{"compound": "HfSnS4", "space_group": "C2/m", "system": "sheet, 2 layers", "method": "PBE+D3(BJ)", "ionization potential (IP) [eV]": 6.5}
{"compound": "InGaS2", "space_group": "P-3m1", "system": "sheet, 1 layer", "method": "PET-OMAD-S+D3(BJ) (machine-learned potential)", "cleavage energy Ecl [J m⁻²]": 0.4}